DFT results

Task: estimate the r²SCAN result for LaPd2Sb2 (P4/nmm).
Answer: electronic density of states near the Fermi level (within about 0.2 eV) 0.334 states/eV per atom

Task: estimate the GGA-PBE result for a (001) film of FeB (about 7 Å thick, with Al for the outermost B).
Answer: mean distance to the closest neighbouring atom 2.044 Å, thickness between the outermost atoms 7.383 Å and nearest-neighbor distance between a substituted site and the rest of the film 2.341 Å

Task: estimate the GGA-PBEsol result for the α-CsSO₂F(010) surface (9.5 Å thick).
Answer: IP 6.33 eV

Q: What does PBE+D3 give for CdSeO₃ (Pnma) (remark: doubtful: it includes the strain energy of another functional's geometry)?
A: The enthalpy of formation is -1.06 eV per atom.
Measurements on CdSeO3 (phase not stated) find a formation enthalpy of -576.6 kJ/mol (298 K).

Q: What does AM05 give for the MgZnSe₂(101̄0) surface (P6₃mc) (10.8 Å thick)?
A: The IP is 5.80 eV.

Task: estimate the HSE06@PBE result for the (111) surface of K2PdCl6 (Fm-3m) (5.7 Å film).
Answer: IP 7.89 eV

Task: estimate the LDA result for a 2D slab of BiAsSe₂Te (R3m) (layer count 1) (remark: doubtful).
Answer: IP 6.01 eV

Task: estimate the r²SCAN+D4 result for Bi₄Se₃S₃ (P2/m).
Answer: orientationally averaged effective hole mass (harmonic average) 0.476 m_0 and alloy formation enthalpy from the R3̄m parent compounds Bi₂Se₃ and Bi₂S₃ 6.350 meV atom⁻¹

Task: estimate the GGA-PBEsol result for a neutral Al vacancy in Sc2GaAlO6 (R3) (40-atom cell).
Answer: mean outward relaxation of the nearest neighbours around the defect 0.206 Å and maximum host-atom displacement 0.283 Å

Q: What does LAK give for a Nb-on-W substitution (Nb_W) in HfTiW₄ (F4̄3m) (x_Nb = 25%)?
A: The electronic density of states near the Fermi level (within about 0.4 eV) is 0.589 states/eV per atom.

Task: estimate the PET-OMAD-S (machine-learned potential) result for the lonsdaleite Ge(0001) surface (H-terminated 16.5 Å slab).
Answer: surface energy γ relative to the bulk crystal and gas-phase H₂ 0.270 J m-2

Task: estimate the GGA-PBEsol result for a (111) film of Fe3Ge (about 8 Å thick, with Pt for the outermost Fe).
Answer: mean distance to the closest neighbouring atom 2.500 Å, thickness between the outermost atoms 6.855 Å and nearest-neighbor distance between a substituted site and the rest of the film 2.547 Å